Computed values

In2GaP3 (indium gallium phosphide) (Imm2), (010) surface, 12.1-Å-thick slab by GGA-PBEsol => surface energy γ 0.7 J/m2
HfWO4 (I-4m2), (100) surface, 8.1 Å film by GGA-PBE => surface energy γ 0.9 J/m2
Na3VO4 (I-42m), (100) surface, 12.5 Å film by PET-OMAD-S+D3(BJ) (machine-learned potential) => surface energy γ 1.1 J/m2
bcc Au, (110) surface, 9.3-Å-thick slab by PW91 => surface energy γ 1.1 J/m2; vs experiment: Au (Fm-3m): mean surface energy = 1.37 J/m²
intermetallic NbRu3Al2 (P-3m1), (10-10) surface, 3.8-Å-thick slab by PET-MAD-S 1.6 (machine-learned potential) => surface energy γ 3.0 J/m2
NiAs-type NiBi, (10-10) surface, 14.5-Å-thick slab by PBE+rVV10L (remark: doubtful: it includes the strain energy of another functional's geometry) => surface energy γ 0.9 J/m2
AuCu3-type LaPd3, (111) surface, 4.8-Å-thick slab by r²SCAN (remark: doubtful: it includes the strain energy of another functional's geometry) => surface energy γ 1.1 J/m2
trigonal BaSi2, (11-20) surface, 8.1-Å-thick slab by LDA (remark: doubtful: it includes the strain energy of another functional's geometry) => surface energy γ 0.7 J/m2